Calculated properties

optB88-vdW//r2SCAN+rVV10 gives the reaction Hf(NMe2)4 → HfC4H12N2* + C2H6N* + C2H6N* (Hf(NMe2)4 = tetrakis(dimethylamido)hafnium) at a full inhibitor layer of butanethiol (bound by BuSH → C4H9S* + H*; 0.7 per nm²) on amorphous SiO<sub>2</sub> after drying, with exposed, strained Si and a free OH coverage of 1.4 per nm² (1.45 nm² cell) (remark: not checked against measurements; an unconfirmed saddle; one patch of a glass that a learned potential made; the slab has a lower form) a saddle-point energy relative to the isolated reactants of -1.20 eV and an activation barrier from the adsorbed state of 0.98 eV. ωB97X-D3(BJ) predicts that gaseous AsMe2(NCO)⁺ (doublet, cation of: (isocyanato)dimethylarsine) has a distance between the central As atom and a coordinating C atom of 1.923 Å, a r(As-N) of 1.766 Å, a C–As–C angle of 113 deg, a minimum C-As-N angle of 105 deg and a widest angle at arsenic between As–C and As–N bonds of 109 deg. optB88-vdW//rev-vdW-DF2 gives beta-Nb<sub>2</sub>N (remark: not checked against measurements) a harmonic formation enthalpy at 298 K relative to solid Nb and gaseous N<sub>2</sub> at 1 bar of -1.025 eV atom⁻¹. ωB97X-D3(BJ) gives the transition state of the gas-phase ligand exchange NbBr5 + Al(C2H5)3 → Nb(C2H5)Br4 + Al(C2H5)2Br (singlet path, step 2 of 2) a Nb–Br separation for the bond that undergoes scission in the reaction of 2.83 Å, a niobium-bromine bond order from Mayer analysis for the bond that the reaction breaks of 0.51, an Al–C separation for the bond that undergoes scission in the reaction of 2.61 Å, an aluminum-carbon bond order from Mayer analysis for the bond that the reaction breaks of 0.11, a Nb–C distance (bond formed in the reaction) of 2.23 Å and a Nb–C Mayer BO (bond made in the reaction) of 0.94.